- a-SiO2 functionalized with OH at 4.1 groups/nm², C atom (in a molecule with no bond to the surface; bonded to 3 H and C; one of 4 alike) of intact adsorbed Si(OEt)4, adsorbate coverage of 0.69 per nm²: r²SCAN+rVV10 (remark: one small patch, and a learned potential made the glass; the surface is metastable, as it has a lower form) bond length d(C-H) 1.09 Å, r(C-C) 1.51 Å, z coordinate relative to the highest non-hydrogen atom of the slab without adsorbate 2.9 Å
- Mo(110), with half a layer of O in threefold hollows (2×1), C atom (in C6H6Mo; bonded to H, 2 C and Mo; one of 6 alike) of reacted Mo(C6H6)2 (split into C6H6Mo (on Mo and O) and C6H6 (with no bond to the surface)), coverage 0.89 per nm²: r²SCAN+rVV10 (remark: other products may be lower) bond length d(C-H) 1.08 Å, length of the shortest carbon–carbon bond 1.41 Å, length of the longest carbon–carbon bond 1.42 Å, bond length d(C-Mo) 2.29 Å, z coordinate relative to the highest non-hydrogen atom of the slab without adsorbate 2.5 Å
- clean (110)-oriented GaAs surface, C atom (bonded to H and 2 C; one of 3 alike) of intact adsorbed pyridine, adsorbate coverage of 0.74 per nm²: r²SCAN+rVV10 bond length d(C-H) 1.08 Å, length of the shortest carbon–carbon bond 1.38 Å, length of the longest carbon–carbon bond 1.39 Å, z coordinate relative to the highest non-hydrogen atom of the slab without adsorbate 3.1 Å
- bare alpha-Al2O3 (0001), C atom (bonded to 3 H and C; one of 2 alike) of intact adsorbed ZnEt2, adsorbate coverage of 0.73 per nm²: r²SCAN+rVV10 (remark: at best metastable, as a reacted form is lower) bond length d(C-H) 1.09 Å, r(C-C) 1.54 Å, z coordinate relative to the highest non-hydrogen atom of the slab without adsorbate 3.0 Å
- bare Si(100), with buckled dimers (p(2×2)), C atom (in C4H10AlO; bonded to H, O and 2 C) of reacted AlMe2(OiPr) (split into C4H10AlO (on Si) and CH3 (on Si)), coverage 0.85 per nm²: r²SCAN+rVV10 (remark: other products may be lower) bond length d(C-H) 1.10 Å, bond length d(C-O) 1.48 Å, r(C-C) 1.51 Å, z coordinate relative to the highest non-hydrogen atom of the slab without adsorbate 2.3 Å
- clean Ru(0001) surface, C atom (in C4H10AlO; bonded to H, O and 2 C) of reacted AlMe2(OiPr) (split into C4H10AlO (on Ru) and CH3 (on Ru)), adsorbate coverage of 0.99 per nm²: r²SCAN+rVV10 (remark: other products may be lower) bond length d(C-H) 1.11 Å, bond length d(C-O) 1.43 Å, r(C-C) 1.51 Å, z coordinate relative to the highest non-hydrogen atom of the slab without adsorbate 3.0 Å
- a-HfO2 functionalized with OH at 6.7 groups/nm², C atom (bonded to H, 2 C and Zr; one of 5 alike) of intact adsorbed ZrCp(NMe2)3, adsorbate coverage of 0.84 per nm²: r²SCAN+rVV10 (remark: one small patch, and a learned potential made the glass; a bond of the surface opens) bond length d(C-H) 1.08 Å, r(C-C) 1.42 Å, bond length d(C-Zr) 2.52 Å, z coordinate relative to the highest non-hydrogen atom of the slab without adsorbate 2.4 Å
- clean Ir(111) surface, C atom (in C3H9AlN; bonded to 3 H and N; one of 3 alike) of reacted AlH3(NMe3) (split into C3H9AlN (on Ir) and 3 × H (on Ir)), adsorbate coverage of 0.98 per nm²: r²SCAN+rVV10 (remark: other products may be lower) bond length d(C-H) 1.09 Å, bond length d(C-N) 1.49 Å, z coordinate relative to the highest non-hydrogen atom of the slab without adsorbate 4.2 Å
- bare CoSi2(111), ending in a Si-Co-Si trilayer, C atom (bonded to H, O and 2 C) of intact adsorbed iPrOH, coverage 0.91 per nm²: r²SCAN+rVV10 bond length d(C-H) 1.09 Å, bond length d(C-O) 1.50 Å, r(C-C) 1.51 Å, z coordinate relative to the highest non-hydrogen atom of the slab without adsorbate 2.7 Å
- clean Cu(111) surface, C atom (bonded to H and 2 C; one of 5 alike) of intact adsorbed PhSH, adsorbate coverage of 1.14 per nm²: r²SCAN+rVV10 bond length d(C-H) 1.08 Å, r(C-C) 1.39 Å, z coordinate relative to the highest non-hydrogen atom of the slab without adsorbate 3.0 Å
- a-InGaZnO4 functionalized with OH at 6.9 groups/nm², C atom (in a molecule with no bond to the surface; bonded to 3 H and Si; one of 3 alike) of intact adsorbed SiMe3(NMe2), adsorbate coverage of 0.86 per nm²: r²SCAN+rVV10 (remark: one small patch, and a learned potential made the glass; the surface is metastable, as it has a lower form) bond length d(C-H) 1.09 Å, bond length d(C-Si) 1.87 Å, z coordinate relative to the highest non-hydrogen atom of the slab without adsorbate -0.6 Å
- gaseous ethanol (EtOH), C atom (bonded to 3 H and C), free gas-phase molecule: r²SCAN+rVV10 bond length d(C-H) 1.09 Å, r(C-C) 1.51 Å